Crystal; Space group; System; Functional; Remark; Result
Ba2HgS3; Pnma; Sb substituting for S (site 1 of 3), 1 in 24; r2SCAN+rVV10; -; "total spin moment ms of the cell 1 μB; highest spin moment of any atom 0.359 μB"
InSbO3; R-3, #148; -; r²SCAN; doubtful; CBM effective mass 1.33 m_0